Simulation summary

Crystal & Symmetry & Case & Theory & Remark & Defect formation enthalpy ΔH$_f$ [eV] \\
\hline
Pb2Sn2S3Te & P-1 & neutral S-on-Pb antisite, 32-atom cell, from the pure elements & DFT-LDA & doubtful: it includes the strain energy of another functional's geometry & 1.65 \\